Computed values

Formula & Symmetry & Case & Theory & Result \\
\hline
trigonal HgPtTe2Cl2 & P-3m1, No. 164 & - & r2SCAN+rVV10 & ρ 7.57 g/cm3; atomisation energy per atom 3.02 eV atom⁻¹ \\
triclinic Ge5Si11 & P1, No. 1 & - & DFT (r2SCAN) & ρ 3.34 g/cm3; formation energy ΔEcp relative to the most competing phases 7 meV per atom; atomisation energy per atom 4.41 eV atom⁻¹ \\
orthorhombic CuAuSi3 (copper gold silicide) & Pmma, No. 51 & spin-restricted & DFT (r2SCAN) & ρ 6.34 g/cm3; atomisation energy per atom 4.21 eV atom⁻¹; electronic density of states at the Fermi level N(EF) 0.198 per eV per atom \\
ReAlGe & P4/nmm & - & DFT (r2SCAN) & ρ 11.04 g/cm3; formation energy ΔEcp relative to the most competing phases 32 meV per atom; atomisation energy per atom 5.23 eV atom⁻¹ \\